cubic diamond (C), substitutional Zn impurity, charge -1, spin 1/2, about C3v symmetry, nucleus: C with 3 C at 1.49 to 1.51 Å and 1 Zn at 1.78 Å, 2.93 Å from the atom with the most spin, mean of 3 alike; DD-PBE0 on HSE06 geometries; A_iso(¹³C) 5.02 MHz; dipolar part of the ¹³C hyperfine interaction, (A∥ − A_iso)/2 6.30 MHz; spin density integrated over the atom's Voronoi cell 0.047 electrons
4H-SiC, Au on the Si site, 4H polytype, charge 0, spin 3/2, on the hexagonal site of Si, about C3v symmetry, nucleus: C with 3 Si at 1.85 Å and 1 Au at 2.13 Å, 2.13 Å from the atom with the most spin; r²SCAN on HSE06 geometries (remark: in a test radical the isotropic part was over 25% off the all-electron value); A_iso(¹³C) 22.0 MHz; dipolar part of the ¹³C hyperfine interaction, (A∥ − A_iso)/2 10.6 MHz